PBEsol run on Ag at the Σ11 (332)[1-10] symmetric tilt grain boundary in fcc Cu, one solute atom per 1.20 nm² (remark: the same calculation in r2SCAN missed its lab check) finished: min E_seg vs. substitutional solute in bulk Cu (E_seg < 0: segregation favored) = -0.45 eV